* W4VB3 [I4/mcm, tetragonal], substrate: TiN(001): r²SCAN strain at the best simple match to TiN(001) 3.2 %, strain at the best match to TiN(001) that keeps its symmetry 3.2 %, strain at the best simple match to TiN(001) that keeps its symmetry 3.2 %, smallest cell that fits TiN(001) within 2% 224 Å²